Calculated properties

With HSEsol, we obtain for a neutral Ge-site vacancy (site 11 of 13) in Sn2Ge13Si (Cm) (supercell of 32 atoms) a density of states within about 0.4 eV of the Fermi energy of 0.127 states/eV per atom.

Calculations on Se substituting for P (next to 3 Fe and 6 Ti) in FeTiP (P-62m) (sublattice concentration 1/9) with PBEsol yield a density of states within about 0.4 eV of the Fermi energy of 0.758 states/eV per atom.

Calculations on Hf2Zr2C3 (P-1) with LDA yield a density of states within about 0.4 eV of the Fermi energy of 0.347 states/eV per atom.

Calculations on La substituting for Sr in Al4SrBa (F-43m) (sublattice concentration 1/4) with r²SCAN+SOC yield a density of states within about 0.4 eV of the Fermi energy of 0.466 states/eV per atom.